Y4AgZn (P4/mmm) by r²SCAN -> resistivity at 300 K 107.8 μΩ cm
GaPt2Ca2 (Immm, #71), on the lattice of Ca2Pt2Sn by PBEsol -> resistivity at 300 K 16.9 μΩ cm